## cubic CsO4Cl (space group F-43m)
GGA-PBEsol results
calculated band gap Eg: 5.54 eV